formula  space group  case  functional  remark  isotropic ⁴⁵Sc hyperfine coupling constant A_iso [MHz]  axial anisotropic part b of the scandium-45 hyperfine tensor (A∥ = a + 2b) [MHz]
4H-SiC  P63mc  Sc_Si-Sc_Si complex, 4H polytype, charge -1, spin 1/2, on the quasi-cubic site of Si and the quasi-cubic site of Si, about C1 symmetry, nucleus: Sc with 4 C at 2.09 to 2.13 Å, part of the defect, 2.12 Å from the atom with the most spin  HSE06  transition-metal guests' couplings missed their lab check  20.2  14.5